compound  case  theory  remark  result
the gas-phase reaction Se(NMe2)2 + H2O → Se(NMe2)(OH) + HNMe2  -  PBE0-D3(BJ)//ωB97M-V  not checked against measurements; the barrier from the reactants' complex may be much higher  ΔH‡ (298 K), one step, relative to separated reactants 133.1 kJ/mol
the gas-phase reaction Ta(NtBu)(OiPr)3 → Ta(NtBu)H(OiPr)2 + Me2CO  -  PBE0-D3(BJ)  not checked against measurements; the saddle lies below the separated products  one-step enthalpy of the transition state relative to the reactants at 298 K 191.2 kJ/mol; one-step activation entropy at 298 K and 1 bar 8 J/(mol K)
gas-phase reaction Cu(hfac)2 + H2 → CuH(hfac) + Hhfac  hfac: hexafluoroacetylacetonato  ωB97M(2)//PBE0-D3(BJ)  not checked against measurements; the saddle lies below the separated products; oxidative addition wasn't searched  ΔH‡ (298 K), one step, relative to separated reactants 131.7 kJ/mol
gas-phase reaction Sn(OiPr)4 + HF → SnF(OiPr)3 + iPrOH  -  r2SCAN-D4//PBE0-D3(BJ)  not checked against measurements; the saddle lies below the separated products; the reactants first form a complex; the barrier from the reactants' complex may be much higher  ΔH‡ (298 K), one step, relative to separated reactants -44.3 kJ/mol
gas-phase reaction Zr(N(CH3)2)3Cp → Zr(CH3NCH2)(N(CH3)2)Cp + HN(CH3)2  -  ωB97M(2)//PBE0-D3(BJ)  the same calculation in ωB97M-V missed its lab check on main-group barriers; the saddle lies below the separated products  Eyring activation enthalpy at 298 K (single step) 128.0 kJ/mol
gas-phase reaction ZnH(OiPr) → ZnH(OH) + propene  -  ωB97M(2)//PBE0-D3(BJ)  not checked against measurements  one-step enthalpy of the transition state relative to the reactants at 298 K 254.7 kJ/mol
the gas-phase abstraction SiHF3 + H → SiF3 + H2  -  ωB97M-V//ωB97X-D3(BJ)  this method missed its lab check on activation energies  doublet TS enthalpy relative to isolated reactants (T = 298 K) 29.1 kJ/mol
the gas-phase abstraction BCl3 + SiH3 → BCl2 + SiH3Cl  -  CCSD(T)//ωB97X-D3(BJ)  the same calculation in ωB97M-V missed its lab check on activation energies  doublet TS enthalpy relative to isolated reactants (T = 298 K) 51.8 kJ/mol
gas-phase reaction Ca(OiPr)2 → Ca(OH)(OiPr) + propene  -  PBE0-D3(BJ)  not checked against measurements  one-step enthalpy of the transition state relative to the reactants at 298 K 261.9 kJ/mol; one-step activation entropy at 298 K and 1 bar 4 J/(mol K)
gas-phase reaction Zr(OMe)3(OEt) → Zr(OH)(OMe)3 + C2H4  -  PBE0-D3(BJ)  not checked against measurements  one-step enthalpy of the transition state relative to the reactants at 298 K 272.1 kJ/mol; one-step activation entropy at 298 K and 1 bar 12 J/(mol K)
gas-phase reaction Al(N(CH3)2)2Cl → AlH(N(CH3)2)Cl + CH3NCH2  -  r2SCAN-D4//PBE0-D3(BJ)  the same calculation in ωB97M-V missed its lab check on main-group barriers; the saddle lies below the separated products  Eyring activation enthalpy at 298 K (single step) 159.5 kJ/mol
the gas-phase reaction MoF6 + cyclo[CH2SiH2CH2SiH2] → Mo(CH2SiH2CH2SiH2F)F5  second reactant: a molecular model of a carbosilane ring of two Si; surface modeled: a low-k organosilicate  PW6B95-D3(BJ)//ωB97X-D3(BJ)  not checked against measurements  activation enthalpy ΔH‡ at 298 K for the singlet pathway from isolated reactants 110.3 kJ/mol
gas-phase ligand exchange Pt(CH3)3Cp + SiH2Cl2 → Pt(CH3)2CpCl + SiH2ClCH3  -  PBE0-D3(BJ)//ωB97X-D3(BJ)  not checked against measurements; part of the path wasn't followed, so the barrier may be higher  activation enthalpy ΔH‡ at 298 K for the singlet pathway from isolated reactants 162.9 kJ/mol
the gas-phase reaction Ru(chd)(CO)2 + cyclo[NHSiH2NHSiH2] → RuH(cyclo[NSiH2NHSiH2])(chd)(CO)2  second reactant: a molecular model of a silazane ring of two Si; surface modeled: silicon nitride; chd: 1,3-cyclohexadiene  r2SCAN-D4//ωB97X-D3(BJ)  not checked against measurements; a structure keeps a stray imaginary mode  activation enthalpy ΔH‡ at 298 K for the singlet pathway from isolated reactants 62.5 kJ/mol
the gas-phase abstraction SiH3Cl + H → SiH3 + HCl  -  r2SCAN-D4//ωB97X-D3(BJ)  the same calculation in ωB97M-V missed its lab check on activation energies; a lower saddle may exist  doublet TS enthalpy relative to isolated reactants (T = 298 K) 48.0 kJ/mol
SiH(CH₃)₃ + Si₂H₆ → CH₃SiH(CH₃)SiH₃ + SiH₃CH₃ (silylation, gas phase)  -  PBE0-D3(BJ)//ωB97X-D3(BJ)  not checked against measurements  activation enthalpy ΔH‡ at 298 K for the singlet pathway from isolated reactants 322.4 kJ/mol